{"formula": "InGa2Sb3", "sg": "I-4m2", "xc": "GGA-PBEsol", "B_0 [GPa]": 48}
{"formula": "WZ AlAs", "case": "lattice fixed to that of GaAs", "xc": "GFN1-xTB (tight binding)", "B_0 [GPa]": 33, "lab value": "unstrained AlAs (zincblende, F-43m): bulk modulus 77 GPa"}
{"formula": "NbTaN2", "sg": "Imm2", "xc": "GGA-PBE", "B_0 [GPa]": 325}
{"formula": "YCd4BiO4", "sg": "P4/mmm", "xc": "r²SCAN", "B_0 [GPa]": 82}
{"formula": "VTaTi2C4", "sg": "C2/m", "xc": "SevenNet-l3i5 (machine-learned potential)", "B_0 [GPa]": 270}
{"formula": "MgCoNi2C", "sg": "P4/mmm", "xc": "SevenNet-0 (machine-learned potential)", "B_0 [GPa]": 140}
{"formula": "Nb3HfO8", "sg": "Cmmm", "xc": "MACE-MPA-0 (machine-learned potential)", "B_0 [GPa]": 225}
{"formula": "AlScO3", "sg": "Imma", "xc": "rigid-ion Morse (force field)", "B_0 [GPa]": 213, "lab value": "AlScO3 (GdFeO3-type perovskite, Pnma): bulk modulus 218 GPa (isothermal, from high-pressure compression)"}